DFT results

Ga3P2As (P3m1), neutral As-on-Ga antisite (site 4 of 6), 48-atom cell, from the pure elements | MS0 (remark: doubtful: it includes the strain energy of another functional's geometry) | formation energy: 2.50 eV
trigonal niobium disilicide (P3112), neutral point defect Va_Nb, 27-atom supercell | WC | density of states within about 0.4 eV of the Fermi level: 0.330 states/eV per atom
LaNi2SnP (P4/nmm) | GGA-PBEsol | density of states within about 0.2 eV of the Fermi level: 0.612 states/eV per atom
(001)-oriented orthorhombic tantalum nickel germanide TaNiGe surface (Pnma), 14.2 Å thick film | GGA-PBEsol | surface energy: 2.73 J/m²
trigonal rubidium gold selenide RbAu3Se2 (P-3m1) | GGA-PBEsol | formation energy: -0.37 eV per atom
trigonal strontium nickel fluoride SrNi2F6 (P-31m), point defect Fe_Ni, 1 of 6 replaced | LDA+U | net spin moment of the cell: 14 μB | largest spin moment on one atom: 3.685 μB
MgYSn2 (I4/mmm), (100) surface, 4.5 Å film | LDA (remark: doubtful) | density of states within about 0.2 eV of the Fermi level: 0.876 states/eV per atom
trigonal CdZn2Be3Se3Te3 (P31m) | TASK | electron effective mass: 0.21 electron masses
orthorhombic barium calcium oxide Ba2CaO3 (Immm) | MACE-MPA-0 (machine-learned potential) | volume: 19.2 Å³ per atom
orthorhombic ordered Ga0.75Al0.25Sb (Amm2) | HSE | calculated band gap: 0.78 eV
(110)-oriented CsCl-type PdCa surface (Pm-3m), 9.8 Å thick film | HSE | calculated band gap: 0.00 eV
Al2SSe2 (I41md), P substituting for S, 1 in 6 | MACE-MPA-0 (machine-learned potential) | substitution energy: 1.98 eV
hexagonal iridium monoboride (P63/mmc), point defect Al_B, 1 of 16 replaced | vdW-DF2 (remark: doubtful: it includes the strain energy of another functional's geometry) | substitution energy: 0.08 eV
monoclinic TiHf2SSe5 (Cm), point defect Br_Se (site 5 of 5), 1 of 15 replaced | r2SCAN+D3(BJ)-ATM (remark: doubtful: it includes the strain energy of another functional's geometry) | substitution energy: -0.48 eV
tetragonal yttrium telluride Y5Te (P4/mmm) | GGA-PBEsol | elastic constant C33: 49.43 GPa | elastic constant C44: 35.71 GPa | Poisson's ratio (Hill average): 0.274 | longitudinal speed of sound in a polycrystal: 3.884 km/s | transverse speed of sound in a polycrystal: 2.168 km/s | elastic Debye temperature: 232.9 K
orthorhombic MnCo5 intermetallic (Amm2) | GGA-PBEsol (remark: doubtful) | magnetic moment: 0.73 μB per atom
(001)-oriented cubic YPo surface (Fm-3m), 15.6 Å thick film | r2SCAN+rVV10 | work function: 3.32 eV
(010)-oriented monoclinic hafnium niobium vanadium nitride Hf2NbVN4 surface (Cm), 4.7 Å thick film | r2SCAN+rVV10 | surface energy: 3.08 J/m²
BiSrSe2F, point defect Ti_Bi in a sheet, 1 of 4 replaced | r²SCAN (remark: doubtful: the cells may differ in a second way, such as a distortion that only some of them made, so their differences needn't come from the stated change) | lattice constant a: 4.167 Å | height between the outermost atoms: 11.53 Å | change in area per atom: 1.680 %
tetragonal Ba2RhIr3Sn4 intermetallic (P-4m2), neutral point defect Rh_Sn (site 1 of 3), 30-atom supercell | LDA | density of states within about 0.4 eV of the Fermi level: 0.677 states/eV per atom
monoclinic Mg2Au2Ag3 intermetallic (C2/m), (100) slab, 13.2 Å thick film | MS0 (remark: doubtful: it includes the strain energy of another functional's geometry) | surface energy: 1.19 J/m²
Ta4Mo intermetallic, (001) surface slab, t_film ≈ 8 Å, surface ∥ parent {100}_cubic, outermost Ta → Zr | LDA (VWN) | density of states within about 0.2 eV of the Fermi level: 1.086 states/eV per atom
triclinic YNiZn11 intermetallic (P-1) | HSE | density of states within about 0.4 eV of the Fermi level: 0.299 states/eV per atom
Hf3TiPd2 (P4mm), neutral Pd vacancy (8-fold site), 24-atom cell, from the pure elements | r²SCAN | formation energy: 2.49 eV
TaNbPd (P4/nmm), (100) surface, 4.9 Å film | HSE | density of states within about 0.2 eV of the Fermi level: 0.750 states/eV per atom
orthorhombic calcium vanadium nitride Ca3VN3 (Cmcm), point defect Co_V, 1 of 4 replaced | r²SCAN (remark: doubtful) | calculated widest gap near the Fermi level: 0.464 eV | calculated gap between filled and empty levels: 0.464 eV
trigonal CoPt intermetallic (P-3m1), (10-10) slab, 4.6 Å thick film | PBEsol+DMFT (remark: doubtful: the cells may differ in a second way, such as a distortion that only some of them made, so their differences needn't come from the stated change) | largest lasting moment of a d shell in the paramagnet: 1.261 μB | largest instantaneous moment of a d shell: 1.786 μB | mass enhancement of the quasiparticles: 2.755
SrAuIn (Pnma), (100) surface, 11.5 Å film | r2SCAN+SOC (remark: doubtful: it includes the strain energy of another functional's geometry) | surface energy: 0.88 J/m²
(110)-oriented full-Heusler Fe2MnGe surface, 7.9 Å thick film | r²SCAN (remark: doubtful: it includes the strain energy of another functional's geometry) | surface energy: 1.72 J/m²
orthorhombic AuCu3 intermetallic (Pmmm) | r²SCAN | density of states within about 0.4 eV of the Fermi level: 0.282 states/eV per atom
(110)-oriented tetragonal Al2SbBi surface (I-42d), 17.7 Å thick film | r²SCAN | electron affinity: 3.96 eV
anosovite-type tritantalum pentanitride, vanadium at the tantalum position (site 2 of 2), 1 of 18 replaced | r2SCAN+rVV10 | calculated widest gap near the Fermi level: 1.345 eV | calculated gap between filled and empty levels: 1.345 eV